Simulation summary

Compound  Symmetry  System  Method  Volume [Å^3/atom]
monoclinic InGa2Se3  C2/m  -  PET-OMAD-S+D3(BJ) (machine-learned potential)  24.0
rhombohedral TlLi2BiCl6  R-3  at 2 GPa  DFT-PBEsol  25.7
AuCd-type MoPt  -  -  PET-MAD-S 1.6 (machine-learned potential)  15.1
tetragonal YbNiIn5  P4/mmm  -  MACE-MPA-0 (machine-learned potential)  23.3
rhombohedral Mo2W5  R-3m  -  optB88-vdW  16.1
monoclinic ordered Hf0.5Zr1.5NiGeSi  Cm  at 10 GPa  PET-OMat-S (machine-learned potential)  15.4
monoclinic Tl2BaPb2Te4  C2/m  -  DFT-PBEsol  35.7
orthorhombic C3Te2  Cmce  -  optPBE-vdW  27.7